[r²SCAN] In2GaAlO6 in Cm, -1% biaxial strain in the (001) plane: electron effective mass m* = 0.25 m_e